With r2SCAN meta-GGA, we obtain for YPd<sub>2</sub>Al<sub>3</sub> [P6/mmm, hexagonal] ((10-10)-plane biaxial strain: +3%) (remark: without LO-TO splitting) a highest optical phonon frequency at Γ of 444 cm^-1.

With RPA@r²SCAN, we obtain for ZrFeIrIn [F-43m, cubic] a formation energy of -0.43 eV per atom.

Calculations on ordered Ta<sub>0.5</sub>Nb<sub>0.5</sub>As<sub>0.5</sub>P<sub>0.5</sub> [Imm2, orthorhombic] with DFT (PBEsol) (remark: without LO-TO splitting) yield a highest optical phonon frequency at Γ of 382 cm^-1.

Calculations on Ga<sub>2</sub>Al<sub>2</sub>BAs<sub>5</sub> [R3m, rhombohedral] ((10-10)-plane biaxial strain: +0.5%) with DFT (PBEsol) (remark: without LO-TO splitting) yield a highest optical phonon frequency at Γ of 625 cm^-1.

With DFT-LDA, we obtain for AlP<sub>2</sub> [P6/mmm, hexagonal] a cell volume per atom of 15.1 Å³ per atom.

Calculations on NiCo<sub>2</sub>Sn<sub>2</sub> [P3m1, trigonal] with r2SCAN meta-GGA yield a basal-plane ρ<sub>e</sub>-ph at 300 K of 16.01 μΩ cm, a c-axis electron-phonon resistivity at 300 K of 34.87 μΩ cm, an electron-phonon coupling constant λ of 0.235 and an electronic mean free path ℓ at 300 K of 6.984 nm.

With r2SCAN meta-GGA, we obtain for Hf<sub>2</sub>C [P-3m1, trigonal] an electron-phonon resistivity at 300 K of 25.9 μΩ cm.

Calculations on NaTlCdSe<sub>2</sub> [C2/m, monoclinic] with DFT (PBEsol) yield a mean first-shell distance ⟨R⟩ for the Se site of 2.967 Å.